Computed values

Task: estimate the HSE06-D3(BJ)//r²SCAN+rVV10 result for the reaction O-[C2H6ClSi]* + Ru(EtCp)2 → O-Ru(EtCp)* + [C2H6ClSi]EtCp (Ru(EtCp)2 = bis(ethylcyclopentadienyl)ruthenium) at a full inhibitor layer of dichlorodimethylsilane (bound by SiMe2Cl2 + H* → SiC2H6Cl* + HCl; 2.8 per nm²) on amorphous SiO2 with 4.1 OH per nm² (1.45 nm² cell) (remark: not checked against measurements; from a constrained structure, not a true saddle; one patch of a glass that a learned potential made; the slab has a lower form).
Answer: transition-state energy (relative to the separated reactants) 4.47 eV and activation barrier (from the adsorbed state) 5.16 eV

Q: What does optB88-vdW//r²SCAN+rVV10 give for the reaction N-H* + HfCpCl3 → N-Hf(C5H5)Cl2* + HCl (HfCpCl3 = trichloro(cyclopentadienyl)hafnium) at a full inhibitor layer of acetylacetone (enol) (bound by Hacac + NH2* → C5H7O2* + NH3; 3.4 per nm²), less one molecule per cell, on a-Si3N4 with 4.3 NH2/nm² and 4.3 NH/nm² (in-plane cell area 1.16 nm²) (remark: not checked against measurements; from a constrained structure, not a true saddle; its edge-sharing tetrahedra may be unusually reactive; one patch of a glass that a learned potential made; the slab has a lower form)?
A: The transition-state energy (relative to the separated reactants) is 1.11 eV, the activation barrier (from the adsorbed state) is 2.24 eV and the shift of the transition-state energy by the inhibitor (inhibited less uninhibited surface, each at its best site) is 1.76 eV.

Task: estimate the optB88-vdW//r²SCAN+rVV10 result for the reaction Zr(NMe2)4 → Zr(NMe2)3* + NMe2* (Zr(NMe2)4 = tetrakis(dimethylamido)zirconium) at a full inhibitor layer of acetic acid (bound by AcOH → C2H3O2* + ½ H2; 7.4 per nm²) on pristine W(110) (in-plane cell area 1.48 nm²) (remark: not checked against measurements; from a constrained structure, not a true saddle; the inhibitors move aside, over an unknown barrier).
Answer: transition-state energy (relative to the separated reactants) 5.66 eV, activation barrier (from the adsorbed state) 6.44 eV and shift of the transition-state energy by the inhibitor (inhibited less uninhibited surface, each at its best site) 8.77 eV

Q: What does ωB97M-V//r²SCAN+rVV10 give for the reaction [C5HF6O2]* + Mo(CO)6 → [C5HF6O2]Mo(CO)5* + CO at a full inhibitor layer of hexafluoroacetylacetone (enol) (bound by Hhfac + OH* → C5HO2F6* + H2O; 2.7 per nm²), less one molecule per cell, on amorphous Al2O3 with 7.2 OH per nm² (1.11 nm² cell) (remark: not checked against measurements; one patch of a glass that a learned potential made; the slab has a lower form)?
A: The transition-state energy (relative to the separated reactants) is 0.99 eV, the activation barrier (from the adsorbed state) is 1.59 eV, the reaction energy (from the separated reactants to the adsorbed products) is 0.94 eV and the reaction energy (from the separated reactants to the separated products) is 0.95 eV.

Task: estimate the r²SCAN+rVV10 result for the reaction HfCp(NMe2)3 → C11H22HfN3* + H* (by C-H scission; HfCp(NMe2)3 = (cyclopentadienyl)tris(dimethylamido)hafnium) at a full inhibitor layer of bis(dimethylamino)dimethylsilane (bound by SiMe2(NMe2)2 → SiC6H17N2* + ½ H2; 1.9 per nm²) on pristine Ru(0001) (in-plane cell area 1.57 nm²) (remark: not checked against measurements; an unconfirmed saddle; the inhibitors move aside, over an unknown barrier).
Answer: transition-state energy (relative to the separated reactants) 0.34 eV, activation barrier (from the adsorbed state) 1.14 eV and shift of the transition-state energy by the inhibitor (inhibited less uninhibited surface, each at its best site) 3.39 eV